Calculated properties

| compound | symmetry | case | method | remark | result |
|---|---|---|---|---|---|
| Sr2Pd4AuGa3 | P-4m2 | - | PBEsol | - | density of states N(E) averaged over approximately EF ± 0.4 eV 0.465 states/eV per atom |
| Ta2NbW5 | I4/mmm | (100) facet, film 9.0 angstroms in thickness | HSE12s | doubtful: it includes the strain energy of another functional's geometry | surface energy γ 3.39 J m⁻² |
| Ta2NbGa2 | P4/mbm | (100) facet, film 3.4 angstroms in thickness | HSE06 | - | density of states N(E) averaged over approximately EF ± 0.2 eV 0.736 states/eV per atom |
| B11 TiAu | - | - | PBEsol+DMFT | - | largest long-lived d-shell local moment in the paramagnetic state 0.121 μ_B; maximum instantaneous local moment of a d shell 1.657 μ_B |
| HfTi3Cu2 | P4mm | - | HISS | - | density of states N(E) averaged over approximately EF ± 0.4 eV 0.381 states/eV per atom |
| HfWO5 | C2/m | neutral O vacancy (next to 2 Hf and 1 W), 28-atom cell, from the pure elements | PBEsol | - | formation enthalpy 5.30 eV |
| KInBr3 | P-3 | - | HSE06 | - | unit-cell parameter a 8.696 Å; lattice constant c 10.98 Å |
| Ti2V3Si4 | P2_1/c | (010) facet, film 9.6 angstroms in thickness | r2SCAN | - | density of states N(E) averaged over approximately EF ± 0.2 eV 0.629 states/eV per atom |
| ScNi2B2C (scandium nickel borocarbide) | - | (100) slab, slab thickness of about 8 Å, indexed in the ordered cell, Ni atoms nearest the surface replaced with Co | PBEsol | - | vacuum work function 4.54 eV |
| In2MnZr2S6 | C2/m | - | AM05 | not the ground state | magnetic moment 0.45 μ_B/atom |
| MnCu2Ni | P4/mmm | - | PBEsol | - | magnetic moment 1.15 μ_B/atom |
| Al8C3N4 | R-3m | - | r2SCAN | - | density of states N(E) averaged over approximately EF ± 0.4 eV 0.080 states/eV per atom |
| RbSr2BiO5 | Immm | - | PBEsol | without LO-TO splitting | highest optical phonon frequency at Γ 586 cm⁻¹ |
| Hf3Mn2Pd | P4/mmm | (110) facet, film 9.0 angstroms in thickness | HSEsol | doubtful: the cells may differ in a second way, such as a distortion that only some of them made, so their differences needn't come from the stated change | vacuum work function 4.15 eV |
| Hf6ZnSn2 | P-62m | (10-10) facet, film 6.6 angstroms in thickness | PBEsol | - | surface energy γ 2.02 J m⁻² |
| MAX-phase Mo2GaC | - | Ru_Mo, 1 out of 16 | HSE06 | - | ΔE_sub 0.64 eV |
| IrB3 | P-6m2 | (11-20) facet, film 5.8 angstroms in thickness | SG4 | - | vacuum work function 5.45 eV |
| rutile germanium dioxide | P4_2/mnm | Au_Ge, 1 out of 16 | mTASK | - | total magnetic moment per cell 1 μ_B; largest local spin magnetic moment μ_spin 0.447 μ_B |
| Zr2O | P4_2/mnm | (001) facet, film 4.9 angstroms in thickness | LDA | - | vacuum work function 3.58 eV |
| Al2SiTe | I-42d | (110) surface, 18.9 Å film | mBEEF | doubtful: it includes the strain energy of another functional's geometry | surface energy γ 0.74 J m⁻² |
| TaMo | P4/nmm | - | HSE06 | - | density of states N(E) averaged over approximately EF ± 0.4 eV 0.599 states/eV per atom |
| HfZr7S4 | Cmc2_1 | large pair separation | r2SCAN-L | - | density of states N(E) averaged over approximately EF ± 0.4 eV 0.511 states/eV per atom |
| RuCo3Si8 | Fmmm | - | r2SCAN+rVV10 | - | density of states N(E) averaged over approximately EF ± 0.4 eV 0.410 states/eV per atom |
| MgLaAgIn | F-43m | (110) facet, film 12.9 angstroms in thickness | HSE06 | - | computed electronic band gap 0.00 eV |
| CuAg2InTiSe4 | P-42m | - | HSE06 | - | mean atomic volume 27.4 Å3/atom |
| Pt2NiCuAl6 | Cm | Zn_Pt (next to 8 Al, 2 Cu and 1 Pt), 1 out of 6 | PBEsol | - | density of states N(E) averaged over approximately EF ± 0.4 eV 0.208 states/eV per atom |
| InAlAsSb | Pmmn | (100) facet, film 7.5 angstroms in thickness | HSE06 | - | computed electronic band gap 0.00 eV |
| TiSnO4 | I4_1md | - | PBEsol | - | directionally averaged hole effective mass (harmonic mean) 1.768 m0; ΔH_mix relative to SnO2 (P42/mnm) and TiO2 (P42/mnm) 44.65 meV per atom |
| La2Ni3IrSn4 | P-4m2 | neutral V_Sn (site 1 of 3), 30-atom cell, chemical potentials of the pure elements | rev-vdW-DF2 | doubtful: it includes the strain energy of another functional's geometry | formation enthalpy 1.94 eV |
| ScFe4P2 | P4_2/mnm | (001) facet, film 3.5 angstroms in thickness | r2SCAN | - | magnetic moment 1.58 μ_B/atom |
| Ge2PtSe2Te2 | C2/m | two-dimensional (2D) nanosheet, 3-layer | HSE06+D3 | - | computed minimum vertical band gap 0.944 eV |
| Ti2Ge | I4/mcm | (101) surface, 3.9 Å film | HSE06 | - | density of states N(E) averaged over approximately EF ± 0.2 eV 0.507 states/eV per atom |